DFT results

HSE06-D3(BJ)//r²SCAN+rVV10 gives the reaction SnH2* → Sn* + H2(g) (elimination from an adsorbed fragment; the group's H leaves with one of its own H atoms) bridging neighbouring atoms of two dimers in one row (Si and Si) on otherwise hydrogen-terminated Si(001)-2×1 surface (slab area 2.36 nm² per cell) (remark: its k-points omit Γ, so the gap may be too wide) a calculated E_LUMO − E_HOMO of the thin slab before the step (surface states counted) of 2.39 eV, a highest occupied level of the slab relative to the vacuum level before the reaction of -5.57 eV, a pre-reaction slab LUMO (vs. vacuum) of -3.18 eV, a calculated transition-state bandgap of the thin slab with surface states included of 2.08 eV, a calculated post-reaction bandgap of the thin slab with surface states included and any volatile product desorbed of 1.61 eV and a highest occupied level of the slab relative to the vacuum level after the reaction and removal of any gaseous product of -5.12 eV. HSE06-D3(BJ)//r²SCAN+rVV10 predicts that the etch step (*O)SiF3 + HF(g) + HF(g) → *OH + HF(g) + SiF4(g) (HF breaking the last Si-O back bond, with a second HF as the proton's relay; once the site has reacted with 2 HF) on fluorine-covered α-cristobalite SiO2(101) at 4.9 F atoms/nm² (supercell cross-section 1.63 nm²) has a calculated thin-slab energy gap before the reaction step, taking surface states into account of 8.10 eV, a highest occupied level of the slab relative to the vacuum level before reaction of -10.12 eV, an E_LUMO (slab, before reaction, vs. vacuum) of -2.02 eV, a calculated transition-state bandgap of the thin slab with surface states of 8.06 eV, a calculated Eg (thin slab with surface states, after the step, any gaseous product desorbed) of 8.00 eV and a highest occupied energy level of the slab relative to vacuum after the reaction step and removal of any gaseous product of -10.08 eV. HSE06-D3(BJ)//r²SCAN+rVV10 gives the etch step (*N)2SiF2 + HCl(g) → (*N)SiClF2 + *NH (HCl breaking the Si-N back bond; once the site has reacted with 1 HF) on NH2/NH-terminated a-Si3N4 (4.3 NH2 nm⁻², 4.3 NH nm⁻²) (reacting Si: initial d(Si-F) = 1.59, 1.61 Å, d(Si-N) = 1.73, 1.75 Å, 1.73 Å bond broken, 1.16 nm² supercell) (remark: its edge-sharing tetrahedra may be unusually reactive; one patch of a glass that a learned potential made; one site of one small amorphous model; the surface is metastable, as it has a lower form) a calculated electronic band gap of the product-adsorbed thin slab, with surface states included of 4.71 eV. r²SCAN+rVV10 gives the etch step (*Ge)3Ge(OH) + HF(g) → (*Ge)2GeF(OH) + *GeH (HF breaking the Ge-Ge back bond) on Ge(111), with one H on each top Ge atom (1.25 nm² cell) (remark: a structure isn't fully relaxed; its k-points omit Γ, so the gap may be too wide) a calculated thin-slab energy gap before the reaction step, taking surface states into account of 1.48 eV.